DFT-r2SCAN gives hexagonal Sc3CoGa5 in P-62m a K_0 of 104 GPa.
DFT-r2SCAN predicts that Pd4AgS in C2/c has a reflectance (λ = 450 nm) of 51 %, a reflectance (λ = 550 nm) of 52 %, a reflectance (λ = 633 nm) of 53 % and a reflectance (λ = 650 nm) of 53 %.
DFT-HSE06 gives monoclinic TiSeS in P2/m a calculated electronic band gap of 0.00 eV.
DFT-r2SCAN gives tetragonal Y2Pd3AlSi4 in P-4m2 a mean atoms-in-molecules (AIM) basin volume for Y of 15.1 Å³, a mean atoms-in-molecules (AIM) basin volume for Pd of 21.0 Å³, a mean atoms-in-molecules (AIM) basin volume for Al of 7.2 Å³ and a mean atoms-in-molecules (AIM) basin volume for Si of 17.7 Å³.
DFT-r2SCAN gives Ba2InGa3 in Fmmm an interband part of Im ε(ω) at a photon energy of 3 eV of 12 and an interband part of Im ε(ω) at a photon energy of 5 eV of 7.9.
r²SCAN+rVV10 gives orthorhombic RbOsCl2F6 in Pmmn an average net Bader charge per Rb atom of 0.92 e, an average net Bader charge per Os atom of 2.76 e, an average net Bader charge per Cl atom of 0.02 e and an average net Bader charge per F atom of -0.62 e.
DFT-r2SCAN gives triclinic Cs2Al2ZrMo6O24 in P-1 a Zr quadrupolar coupling constant C_Q (absolute value) of 6.63 MHz and a position of the highest-frequency peak in the zirconium NQR spectrum of 1.96 MHz.
DFT-r2SCAN gives tetragonal ScZrAl2 in P4/mmm a plasma frequency of 4.33 eV, a Fermi-surface rms average of v_F of 4.25 ×10⁵ m/s, an interconnect figure of merit ρλ of 12.7 ×10⁻¹⁶ Ω m², a lowest plasma frequency ω_p of 3.76 eV, a largest principal plasma frequency of 4.59 eV and a ρλ product along the best axis of 11.3 ×10⁻¹⁶ Ω m².